Within r²SCAN+U, CaCrTi(PO4)3 (R3c) is found to have an rms displacement of P along c at 298 K of 0.068 Å, an rms displacement of P perpendicular to c at 298 K of 0.061 Å, an rms displacement of O along c at 298 K of 0.098 Å and an rms displacement of O perpendicular to c at 298 K of 0.105 Å.
C2H12ClNNa2O8P2 (P21/m) was studied in r²SCAN+rVV10, where its N rms displacement from equilibrium along a, ⟨u_a²⟩^(1/2), at 298 K equals 0.098 Å, its r.m.s. amplitude of vibration of nitrogen parallel to the b axis at 298 K equals 0.121 Å, its rms displacement of N along c at 298 K equals 0.133 Å, its H rms displacement from equilibrium along a, ⟨u_a²⟩^(1/2), at 298 K equals 0.200 Å, its r.m.s. amplitude of vibration of hydrogen parallel to the b axis at 298 K equals 0.203 Å and its rms displacement of H along c at 298 K equals 0.178 Å.
trigonal MnO6PtSr (P312, No. 149) was studied in DFT-r2SCAN, where its rms displacement of O along c at 298 K equals 0.100 Å and its rms displacement of O perpendicular to c at 298 K equals 0.091 Å.
Within r²SCAN+rVV10, monoclinic AgCl8Hg2Rb2 (C2/m, No. 12) is found to have a Hg rms displacement from equilibrium along a, ⟨u_a²⟩^(1/2), at 298 K of 0.141 Å, a r.m.s. amplitude of vibration of mercury parallel to the b axis at 298 K of 0.229 Å, an rms displacement of Hg along c at 298 K of 0.169 Å, a Cl rms displacement from equilibrium along a, ⟨u_a²⟩^(1/2), at 298 K of 0.151 Å, a r.m.s. amplitude of vibration of chlorine parallel to the b axis at 298 K of 0.206 Å and an rms displacement of Cl along c at 298 K of 0.170 Å.
Within DFT-r2SCAN, tetragonal AlGaMgO4 (P4122, No. 91) is found to have an rms displacement of Mg along c at 298 K of 0.064 Å, an rms displacement of Mg perpendicular to c at 298 K of 0.063 Å, an rms displacement of Ga along c at 298 K of 0.056 Å, an rms displacement of Ga perpendicular to c at 298 K of 0.055 Å, an rms displacement of Al along c at 298 K of 0.056 Å and an rms displacement of Al perpendicular to c at 298 K of 0.057 Å.
CuBSe2 (C2/m) was studied in DFT-r2SCAN, where its Se rms displacement from equilibrium along a, ⟨u_a²⟩^(1/2), at 298 K equals 0.093 Å, its r.m.s. amplitude of vibration of selenium parallel to the b axis at 298 K equals 0.103 Å and its rms displacement of Se along c at 298 K equals 0.106 Å.
Within DFT-r2SCAN, hexagonal ordered Sc1.5In0.5N (P63/mmc, No. 194) is found to have an rms displacement of Sc along c at 298 K of 0.061 Å, an rms displacement of Sc perpendicular to c at 298 K of 0.060 Å, an rms displacement of In along c at 298 K of 0.070 Å, an rms displacement of In perpendicular to c at 298 K of 0.094 Å, an rms displacement of N along c at 298 K of 0.069 Å and an rms displacement of N perpendicular to c at 298 K of 0.064 Å.
Within DFT-r2SCAN, monoclinic Bi3InMo2O12 (C2/c, No. 15) is found to have a Mo rms displacement from equilibrium along a, ⟨u_a²⟩^(1/2), at 298 K of 0.081 Å, a r.m.s. amplitude of vibration of molybdenum parallel to the b axis at 298 K of 0.097 Å, an rms displacement of Mo along c at 298 K of 0.083 Å, an O rms displacement from equilibrium along a, ⟨u_a²⟩^(1/2), at 298 K of 0.108 Å, a r.m.s. amplitude of vibration of oxygen parallel to the b axis at 298 K of 0.110 Å and an rms displacement of O along c at 298 K of 0.108 Å.
Within DFT-r2SCAN, rhombohedral Nd(HCO2)3 (R3m, No. 160) is found to have an rms displacement of O along c at 298 K of 0.102 Å and an rms displacement of O perpendicular to c at 298 K of 0.122 Å.
CsHSeO4 (P21/c) was studied in DFT-r2SCAN, where its Se rms displacement from equilibrium along a, ⟨u_a²⟩^(1/2), at 298 K equals 0.138 Å, its r.m.s. amplitude of vibration of selenium parallel to the b axis at 298 K equals 0.140 Å, its rms displacement of Se along c at 298 K equals 0.149 Å, its O rms displacement from equilibrium along a, ⟨u_a²⟩^(1/2), at 298 K equals 0.188 Å, its r.m.s. amplitude of vibration of oxygen parallel to the b axis at 298 K equals 0.195 Å and its rms displacement of O along c at 298 K equals 0.207 Å.
Within DFT-r2SCAN, monoclinic Ga6O14Sr5 (P21/c, No. 14) is found to have an O rms displacement from equilibrium along a, ⟨u_a²⟩^(1/2), at 298 K of 0.105 Å, a r.m.s. amplitude of vibration of oxygen parallel to the b axis at 298 K of 0.100 Å and an rms displacement of O along c at 298 K of 0.087 Å.
tetragonal C4Y3 (P4/mnc, No. 128) was studied in DFT-r2SCAN, where its rms displacement of Y along c at 298 K equals 0.070 Å, its rms displacement of Y perpendicular to c at 298 K equals 0.066 Å, its rms displacement of C along c at 298 K equals 0.096 Å and its rms displacement of C perpendicular to c at 298 K equals 0.080 Å.
orthorhombic AlCaInS4 (Cmcm, No. 63) was studied in DFT-r2SCAN, where its Al rms displacement from equilibrium along a, ⟨u_a²⟩^(1/2), at 298 K equals 0.110 Å, its r.m.s. amplitude of vibration of aluminum parallel to the b axis at 298 K equals 0.097 Å, its rms displacement of Al along c at 298 K equals 0.104 Å, its S rms displacement from equilibrium along a, ⟨u_a²⟩^(1/2), at 298 K equals 0.143 Å, its r.m.s. amplitude of vibration of sulfur parallel to the b axis at 298 K equals 0.104 Å and its rms displacement of S along c at 298 K equals 0.113 Å.
Within DFT-r2SCAN, orthorhombic ordered ZnSn0.5Ge0.5N2 (Pmn21, No. 31) is found to have a Ge rms displacement from equilibrium along a, ⟨u_a²⟩^(1/2), at 298 K of 0.056 Å, a r.m.s. amplitude of vibration of germanium parallel to the b axis at 298 K of 0.058 Å, an rms displacement of Ge along c at 298 K of 0.058 Å, a N rms displacement from equilibrium along a, ⟨u_a²⟩^(1/2), at 298 K of 0.068 Å, a r.m.s. amplitude of vibration of nitrogen parallel to the b axis at 298 K of 0.067 Å and an rms displacement of N along c at 298 K of 0.068 Å.
Within DFT-r2SCAN, trigonal CaH6LaNa (P3, No. 143) is found to have an rms displacement of Na along c at 298 K of 0.345 Å, an rms displacement of Na perpendicular to c at 298 K of 0.126 Å, an rms displacement of Ca along c at 298 K of 0.100 Å, an rms displacement of Ca perpendicular to c at 298 K of 0.094 Å, an rms displacement of La along c at 298 K of 0.068 Å and an rms displacement of La perpendicular to c at 298 K of 0.092 Å.
Within DFT-r2SCAN, tetragonal CaMg6O8Zn (P4/mmm, No. 123) is found to have an rms displacement of O along c at 298 K of 0.070 Å and an rms displacement of O perpendicular to c at 298 K of 0.071 Å.
Within r²SCAN+rVV10, orthorhombic CoCsScSe3 (Cmcm, No. 63) is found to have a Sc rms displacement from equilibrium along a, ⟨u_a²⟩^(1/2), at 298 K of 0.093 Å, a r.m.s. amplitude of vibration of scandium parallel to the b axis at 298 K of 0.120 Å, an rms displacement of Sc along c at 298 K of 0.098 Å, a Se rms displacement from equilibrium along a, ⟨u_a²⟩^(1/2), at 298 K of 0.100 Å, a r.m.s. amplitude of vibration of selenium parallel to the b axis at 298 K of 0.111 Å and an rms displacement of Se along c at 298 K of 0.100 Å.
monoclinic Cu2In2MgS5 (Cm, No. 8) was studied in DFT-r2SCAN, where its In rms displacement from equilibrium along a, ⟨u_a²⟩^(1/2), at 298 K equals 0.105 Å, its r.m.s. amplitude of vibration of indium parallel to the b axis at 298 K equals 0.105 Å, its rms displacement of In along c at 298 K equals 0.110 Å, its S rms displacement from equilibrium along a, ⟨u_a²⟩^(1/2), at 298 K equals 0.104 Å, its r.m.s. amplitude of vibration of sulfur parallel to the b axis at 298 K equals 0.105 Å and its rms displacement of S along c at 298 K equals 0.103 Å.
orthorhombic FNSi (Pmn21, No. 31) was studied in r²SCAN+rVV10, where its F rms displacement from equilibrium along a, ⟨u_a²⟩^(1/2), at 298 K equals 0.114 Å, its r.m.s. amplitude of vibration of fluorine parallel to the b axis at 298 K equals 0.103 Å and its rms displacement of F along c at 298 K equals 0.115 Å.
Sr5Br8Cl2 (P4/n) was studied in r²SCAN+rVV10, where its rms displacement of Sr along c at 298 K equals 0.123 Å, its rms displacement of Sr perpendicular to c at 298 K equals 0.118 Å, its rms displacement of Br along c at 298 K equals 0.137 Å, its rms displacement of Br perpendicular to c at 298 K equals 0.127 Å, its rms displacement of Cl along c at 298 K equals 0.117 Å and its rms displacement of Cl perpendicular to c at 298 K equals 0.120 Å.
triclinic Al2Mn3Si3 (P-1, No. 2) was studied in DFT-r2SCAN, where its Si rms displacement from equilibrium along a, ⟨u_a²⟩^(1/2), at 298 K equals 0.074 Å, its r.m.s. amplitude of vibration of silicon parallel to the b axis at 298 K equals 0.078 Å and its rms displacement of Si along c at 298 K equals 0.076 Å.
orthorhombic Ba2CdS3 (Pnma, No. 62) was studied in r²SCAN+rVV10, where its Ba rms displacement from equilibrium along a, ⟨u_a²⟩^(1/2), at 298 K equals 0.103 Å, its r.m.s. amplitude of vibration of barium parallel to the b axis at 298 K equals 0.095 Å, its rms displacement of Ba along c at 298 K equals 0.103 Å, its Cd rms displacement from equilibrium along a, ⟨u_a²⟩^(1/2), at 298 K equals 0.101 Å, its r.m.s. amplitude of vibration of cadmium parallel to the b axis at 298 K equals 0.102 Å and its rms displacement of Cd along c at 298 K equals 0.108 Å.
orthorhombic Gd3InO6 (Cmc21, No. 36) was studied in DFT-r2SCAN, where its O rms displacement from equilibrium along a, ⟨u_a²⟩^(1/2), at 298 K equals 0.086 Å, its r.m.s. amplitude of vibration of oxygen parallel to the b axis at 298 K equals 0.082 Å and its rms displacement of O along c at 298 K equals 0.079 Å.
Within r²SCAN+U, FeGeMoO6 (P42nm) is found to have an rms displacement of Fe along c at 298 K of 0.060 Å, an rms displacement of Fe perpendicular to c at 298 K of 0.065 Å, an rms displacement of Ge along c at 298 K of 0.052 Å, an rms displacement of Ge perpendicular to c at 298 K of 0.057 Å, an rms displacement of Mo along c at 298 K of 0.049 Å and an rms displacement of Mo perpendicular to c at 298 K of 0.054 Å.